1. LaSn₂ (space group Cmcm): DFT-r2SCAN theoretical band gap with spin-orbit coupling 0.00 eV